Simulation summary

rhombohedral perovskite AlLaO<sub>3</sub>, at p = 2 GPa by DFT (r2SCAN) (remark: doubtful: it includes the strain energy of another functional's geometry) => enthalpy relative to the Imma phase -0.070 meV atom⁻¹
SnSi2 (P6/mmm), at 3 GPa by DFT (r2SCAN) (remark: doubtful: it includes the strain energy of another functional's geometry) => enthalpy relative to the Imma phase 381.0 meV atom⁻¹